wurtzite AlN:In with 8.33% cation substitution and In columns running along the c axis, Al44In4N48 supercell, zero stress, monodomain | DFT-LDA (remark: not checked against measurements) | piezoelectric stress coefficient e33: 1.54 C m⁻² | piezoelectric stress coefficient e31: -0.65 C m⁻² | piezoelectric stress coefficient e15: -0.38 C m⁻² | piezoelectric stress constant e31,f of a clamped thin film: -1.12 C m⁻²
wurtzite-type GaN with lutetium substituted on 8.33% of the cation sites, stress-free, Ga44Lu4N48 SQS supercell, one configuration, monodomain | GGA-PBEsol (remark: not checked against measurements) | piezoelectric stress coefficient e33: 0.98 C m⁻² | piezoelectric stress coefficient e31: -0.47 C m⁻² | piezoelectric stress coefficient e15: -0.28 C m⁻² | piezoelectric stress constant e31,f of a clamped thin film: -0.78 C m⁻²
polar orthorhombic (Pca21) ZrO2 with B on 12.5% of the cation sites and compensating vacancies on 3.12% of the O sites, zero stress, single Zr28B4O62 SQS, single domain, axis 1 ∥ long axis, axis 3 ∥ P (fluorite reference) | GGA-PBEsol (remark: not checked against measurements; the polar phase is strongly distorted) | piezoelectric stress coefficient e33: -0.76 C m⁻² | piezoelectric stress coefficient e31: -0.91 C m⁻² | piezoelectric stress coefficient e32: -0.65 C m⁻² | piezoelectric stress coefficient e15: -0.20 C m⁻² | piezoelectric stress coefficient e24: 0.41 C m⁻²
wz-AlN:In,La with 4.17% In and 4.17% La as percentages of all cation sites, stress-free, Al44In2La2N48 SQS supercell, one configuration, monodomain | DFT-LDA (remark: not checked against measurements) | piezoelectric stress coefficient e33: 1.62 C m⁻² | piezoelectric stress coefficient e31: -0.65 C m⁻² | piezoelectric stress coefficient e15: -0.46 C m⁻² | piezoelectric stress constant e31,f of a clamped thin film: -1.18 C m⁻²
w-Al0.75Sc0.25N with 6.25% Si and 2.08% compensating vacancies on the cation sublattice, stress-free, Al32Sc12Si3N48 SQS supercell, one configuration, monodomain | DFT-LDA (remark: not checked against measurements) | piezoelectric stress coefficient e33: 2.47 C m⁻² | piezoelectric stress coefficient e31: -0.64 C m⁻² | piezoelectric stress coefficient e15: -0.30 C m⁻² | piezoelectric stress constant e31,f of a clamped thin film: -2.02 C m⁻²
wurtzite-type Al0.75Sc0.25N with gallium substituted on 8.33% of the cation sites, (0001) thin film under +2% biaxial strain, one quasirandom Al32Sc12Ga4N48 supercell, monodomain state | DFT-LDA (remark: not checked against measurements) | piezoelectric stress coefficient e33: 3.05 C m⁻² | piezoelectric stress coefficient e31: -0.71 C m⁻² | piezoelectric stress coefficient e15: -0.18 C m⁻² | piezoelectric stress constant e31,f of a clamped thin film: -2.84 C m⁻²
wz-GaN:Ca,Sn with 25% Ca and 25% Sn as percentages of all cation sites, stress-free, Ga24Ca12Sn12N48 SQS supercell, one configuration, monodomain | HSE (remark: not checked against measurements) | piezoelectric stress coefficient e33: 1.19 C m⁻² | piezoelectric stress coefficient e31: -0.47 C m⁻² | piezoelectric stress coefficient e15: -0.30 C m⁻² | piezoelectric stress constant e31,f of a clamped thin film: -0.98 C m⁻²
polar orthorhombic (Pca21) HfO2 with Al on 6.25% of the cation sites and compensating vacancies on 1.56% of the O sites, (111) layer strained biaxially by -2%, random alloy modelled by a single Hf30Al2O63 SQS, no domain walls, long axis as 1 and polarization direction as 3, fluorite taken as the nonpolar reference | DFT-LDA (remark: not checked against measurements; the polar phase is strongly distorted) | piezoelectric stress coefficient e33: -0.95 C m⁻² | piezoelectric stress coefficient e31: 1.80 C m⁻² | piezoelectric stress coefficient e32: -1.75 C m⁻² | piezoelectric stress coefficient e15: 0.32 C m⁻² | piezoelectric stress coefficient e24: 3.63 C m⁻²
polar orthorhombic (Pca21) Hf0.5Zr0.5O2 with Ge on 6.25% of the cation sites, (001) film at 0% biaxial strain, one quasi-random Hf15Zr15Ge2O64 cell, single domain, axis 1 the long one and 3 along the polarization as counted from fluorite | r²SCAN+rVV10 (remark: not checked against measurements) | piezoelectric stress coefficient e33: -1.77 C m⁻² | piezoelectric stress coefficient e31: -2.44 C m⁻² | piezoelectric stress coefficient e32: -1.86 C m⁻² | piezoelectric stress coefficient e15: -0.44 C m⁻² | piezoelectric stress coefficient e24: 0.78 C m⁻²
polar orthorhombic (Pca21) Hf0.5Zr0.5O2 with Lu on 12.5% of the cation sites and compensating vacancies on 3.12% of the O sites, zero stress, single Hf14Zr14Lu4O62 SQS, single domain, axis 1 ∥ long axis, axis 3 ∥ P (fluorite reference) | r²SCAN+rVV10 (remark: not checked against measurements; functionals disagree widely) | piezoelectric stress coefficient e33: -0.65 C m⁻²
wz-AlN:B,Gd with 8.33% B and 8.33% Gd as percentages of all cation sites, stress-free, Al40B4Gd4N48 SQS supercell, one configuration, monodomain | GGA-PBEsol (remark: not checked against measurements) | piezoelectric stress coefficient e33: 1.79 C m⁻² | piezoelectric stress coefficient e31: -0.41 C m⁻² | piezoelectric stress coefficient e15: -0.34 C m⁻² | piezoelectric stress constant e31,f of a clamped thin film: -1.09 C m⁻²
oxygen-doped wurtzite AlN (6.25% of the anion sites) with 2.08% compensating cation vacancies, (0001) film at -2% biaxial strain, Al47N45O3 cell, single domain | r²SCAN (remark: not checked against measurements) | piezoelectric stress coefficient e33: 1.10 C m⁻² | piezoelectric stress coefficient e31: -0.72 C m⁻² | piezoelectric stress coefficient e15: -0.44 C m⁻² | piezoelectric stress constant e31,f of a clamped thin film: -1.00 C m⁻²
polar orthorhombic (Pca21) HfO2 with Si on 6.25% of the cation sites, with the dopants filling adjacent cation planes in turn, normal to the polar phase's b axis, stress-free, Hf30Si2O64 cell, single domain, axis 1 the long one and 3 along the polarization as counted from fluorite | r²SCAN (remark: not checked against measurements; the polar phase is strongly distorted; linear only in small strains) | piezoelectric stress coefficient e33: -1.26 C m⁻² | piezoelectric stress coefficient e31: -1.86 C m⁻² | piezoelectric stress coefficient e32: -0.76 C m⁻² | piezoelectric stress coefficient e15: -0.20 C m⁻² | piezoelectric stress coefficient e24: 1.04 C m⁻²
wurtzite Al0.67Sc0.33N with Y on 16.7% of the cation sites, (0001) film at -2% biaxial strain, one quasi-random Al24Sc16Y8N48 cell, single domain | r²SCAN+rVV10 (remark: not checked against measurements) | piezoelectric stress coefficient e33: 2.32 C m⁻² | piezoelectric stress coefficient e31: -0.82 C m⁻² | piezoelectric stress coefficient e15: -0.41 C m⁻² | piezoelectric stress constant e31,f of a clamped thin film: -2.37 C m⁻²
wz-GaN:Ca,Hf with 16.7% Ca and 16.7% Hf as percentages of all cation sites, (0001) thin film under 0% biaxial strain, one quasirandom Ga32Ca8Hf8N48 supercell, monodomain state | GGA-PBEsol (remark: not checked against measurements) | piezoelectric stress coefficient e33: 1.39 C m⁻² | piezoelectric stress coefficient e31: -0.56 C m⁻² | piezoelectric stress coefficient e15: -0.29 C m⁻² | piezoelectric stress constant e31,f of a clamped thin film: -1.28 C m⁻²
wurtzite-type GaN with lutetium substituted on 8.33% of the cation sites, (0001) thin film under -2% biaxial strain, one quasirandom Ga44Lu4N48 supercell, monodomain state | GGA-PBEsol (remark: not checked against measurements) | piezoelectric stress coefficient e33: 0.62 C m⁻² | piezoelectric stress coefficient e31: -0.60 C m⁻² | piezoelectric stress coefficient e15: -0.40 C m⁻² | piezoelectric stress constant e31,f of a clamped thin film: -0.79 C m⁻²